First-principles data

At the an NMR calculation (GIPAW in r2SCAN-L) level, Be4P2S (I-4m2) (element: P) shows a greatest NMR chemical shielding span of phosphorus-31 of 25 ppm.